formula & symmetry & case & method & remark & result \\
\hline
beta-Si₃N₄ & - & Mg-on-Si substitution next to a Ge-on-Si substitution (Mg(Si)–Ge(Si)), charge -1, Cs symmetry, atom: the defect's Mg, with 4 N as neighbours & r2SCAN & - & on-site force constant (stiffest axis, with all other atoms held) 23.7 eV/Å²; on-site force constant (middle axis, with all other atoms held) 19.7 eV/Å²; on-site force constant (softest axis, with all other atoms held) 12.7 eV/Å² \\
gas-phase proton-transfer reaction Pt(NH₂)F₅ + NH₃ → Pt(NH₂)₂F₄ + HF & - & - & ωB97M-V//ωB97X-D3(BJ) & this method missed its lab check on activation energies; strong spin-orbit coupling is left out & activation enthalpy at 298 K (from separated reactants, triplet path) -12.4 kJ/mol \\
gaseous Fe(NO)2 & - & name: dinitrosyliron & G0W0@ωB97X-D3(BJ)//ωB97X-D3(BJ) & not checked against measurements; spin-contaminated & binding energy of occupied level 7 (counted from the highest, with levels of like energy grouped) 12.0 eV; binding energy of occupied level 8 (counted from the highest, with levels of like energy grouped) 14.7 eV; binding energy of occupied level 9 (counted from the highest, with levels of like energy grouped) 15.0 eV; binding energy of occupied level 10 (counted from the highest, with levels of like energy grouped) 15.9 eV; binding energy of occupied level 11 (counted from the highest, with levels of like energy grouped) 16.6 eV; binding energy of occupied level 12 (counted from the highest, with levels of like energy grouped) 16.9 eV \\
GaN (101̄0) slab with every top Ga bonded to one NH₂ and every top N to one H, plus 8.1 adsorbed HCl per nm² & - & 0.99 nm² cell & r²SCAN+rVV10 & from a provisional projection & mean ICOHP of the intact back bonds to N before the modification (surface Ga bonded to 1 Cl of the added atoms) -5.46 eV; mean ICOHP of the intact back bonds to N after the modification (surface Ga bonded to 1 Cl of the added atoms) -5.64 eV \\
zinc-blende CdTe & F-43m & Ti on Cd's site, net spin 1 μB at charge +1 and 2 μB at charge 0 & HISS & - & mass-weighted displacement ΔQ between the charge states (+1/0) 3.31 amu^½ Å; largest displacement of an atom between the charge states (+1/0) 0.11 Å \\
a-SiOₓ (x = 1.75, Si₄₀O₇₀ model) & - & reaction Si-Si + NH3 → Si-NH2 + H-Si of one molecule with one Si-Si bond, at one 2.37 Å bond picked for a low transition state, with the attacked Si bonded to 3 O and 1 Si, and the leaving Si to 3 O and 1 Si at angles of 107°, 110° and 112° to the bond & rev-vdW-DF2 on r²SCAN+rVV10 geometries & barely checked against measurements; the glass is a bond-switching model; probably about 0.2 eV too low, to judge by coupled cluster on molecules & transition-state energy (relative to the free gas and the empty glass) 1.29 eV; activation barrier (from the molecule's lowest state beside the bond) 1.90 eV \\
α-cristobalite SiO₂(101) with a single-silanol surface concentration of 4.9 × 10¹⁴ cm⁻² & - & reaction Si-O-H* + SiH3(NiPr2) → Si-O-SiH3* + HNiPr2 (next cycle's ligand exchange; following O-H* + SiCl4 → O-SiCl3* + HCl and then O-SiCl3* + H2O → O-SiCl2(OH)* + HCl and then O-SiCl2(OH)* + H2O → O-SiCl(OH)2* + HCl and then O-SiCl(OH)2* + H2O → O-Si(OH)3* + HCl; the grafted Si is bonded to one O of the surface), 1.63 nm² cell & HSE06-D3(BJ)//r²SCAN+rVV10 & r2SCAN+rVV10 missed its lab check on barriers; a higher saddle may lie on the way; a lower path may exist; the saddle covers only part of the step & activation barrier (from the adsorbed state) 0.42 eV; transition-state energy (relative to the separated reactants) -0.47 eV; overall barrier (largest rise from any state to a later one, desorption included) 0.42 eV \\
O vacancy with 2 N in place of 2 O beside it near the interface of amorphous SiO2 on β-Ga2O3(-201) & - & 1.0 Å into the β-Ga2O3 from interface 1 & HSE06 & one site in one model & net spin moment (charge state -1) 1 μB; largest Hirshfeld spin of one atom, on Ga (charge state -1) 0.26 μB \\
bare α-Al2O3(0001) & - & Cl atom (bonded to Ta; Cl-Ta 2.44 Å) of intact adsorbed TaCl5, coverage 0.73 per nm² & r²SCAN ΔSCF on r²SCAN+rVV10 geometries & not checked against measurements & core-level Cl 2p3/2 binding-energy shift (relative to Cl bonded to Ta in gaseous TaCl5, a mean over 5 such atoms) -3.14 eV; initial-state part of the Cl 2p3/2 shift (relative to Cl bonded to Ta in gaseous TaCl5, a mean over 5 such atoms) -2.16 eV; final-state (screening) part of the Cl 2p3/2 shift (relative to Cl bonded to Ta in gaseous TaCl5, a mean over 5 such atoms) -0.98 eV \\
free-standing (101̄1) film of hexagonal La₂O₃, space group P-3m1, 6 cation layers thick & - & indexed on a 3.9 × 3.9 × 6.1 Å cell, 2×1 cell, with 5 H2O taken up on each face per 55 Å² cell & one-shot HSE06 on r²SCAN+rVV10 orbitals and geometries & not checked against measurements; sensitive to the arrangement of H; the k-mesh can miss a band edge & ionisation energy (mean of both faces) 6.45 eV; electron affinity (mean of both faces) 0.93 eV; calculated band gap (counting any surface states) 5.5 eV \\
In-Ga-O in the amorphous phase (In:Ga at. ratio 3:1) & - & O atom (bonded to 4 In; 3.46 Å from the defect) at interstitial H (charge +1; as a hydroxyl; nearest metals Ga at 2.2 Å, In at 2.6 Å, In at 3.0 Å, Ga at 3.1 Å and In at 3.2 Å) & r2SCAN & such values missed their lab check; a learned potential made the glass & quadrupole coupling C_Q of ¹⁷O 1.80 MHz; field-gradient asymmetry η 0.89 \\
cluster of 2 Mg atoms on the bare InP(110) surface & - & lowest form found, unreacted with the surface & r²SCAN+rVV10 & this method missed its lab check; the intact adatom is only metastable; the flat form isn't level & binding energy per atom against isolated adatoms (positive if bound) -0.25 eV; energy to detach one atom as an isolated adatom -0.49 eV \\